Computed values

MgPb (space group No. 12), (001)-oriented surface, d$_{slab}$ = 16.1 Å by r2SCAN+rVV10 → WF 4.1 eV
HfTi3N4 (space group C2/m), (010) surface, 6.1 Å film by GGA-PBE → mean nearest-neighbour (NN) spacing 2.023 Å, film thickness measured between the outermost atomic centers 4.587 Å, closest atom–atom distance 1.960 Å